First-principles data

r2SCAN+rVV10 gives Nb2Te2S (space group P2_1/m, monoclinic) a magnetization M of 0.00 Bohr magnetons per atom.
r2SCANh predicts that chalcopyrite copper indium telluride has an E_f of -0.43 eV/atom. Experiment gives it a formation enthalpy of -107.1 kJ/mol.